Computed values

With r2SCAN, we obtain for Sr5Hf2N6 (strontium hafnium nitride) [C2/m] an E_f of -1.2 eV per atom.
With r2SCAN, we obtain for Ca7Al4Ge6 (calcium aluminum germanide) [Cmmm] an E_f of -0.6 eV per atom.
Calculations on GaSe [C2/c] with r2SCAN+rVV10 yield an E_f of -0.4 eV per atom. In experiments on GaSe (phase not stated), the formation enthalpy is -158.99 kJ/mol (298 K).
With r2SCAN, we obtain for Hf5 N3 Si1 [P3m1] an E_f of -1.4 eV per atom.
Calculations on Al31 As16 Bi1 Sb16 [P2] (treated as non-magnetic) with HSEsol yield an E_f of -0.4 eV per atom.
Calculations on Cs3Hf12N16 (cesium hafnium nitride) [P-6] with r2SCAN+rVV10 yield an E_f of -1.7 eV per atom.
Calculations on ThTe3 [Cmcm] with r2SCAN+D4 yield an E_f of -1.1 eV per atom.
With r2SCAN, we obtain for Mg11Ga18S36 [P1] an E_f of -1.1 eV per atom.
With HSE06, we obtain for In4AlAs5 (indium aluminum arsenide) [I-4] an E_f of -0.4 eV per atom.
With r2SCAN, we obtain for Sr21Eu2O24 [P2/m] an E_f of -3.0 eV per atom.
Calculations on Cs2La6Au3Te12 (cesium lanthanum gold telluride) [Cmcm] with r2SCAN yield an E_f of -1.4 eV per atom.
With r2SCAN+rVV10, we obtain for Au1 H4 O4 Rb1 [C2/m] an E_f of -1.1 eV per atom.